DFT results

PBEsol predicts that Mn on Si's site in 3C-SiC in F-43m (charge +1, 2 unpaired electrons) (remark: from a small supercell, whose images affect the defect strongly) has an on-site force constant of Mn (in any direction) of 22.2 eV/Å².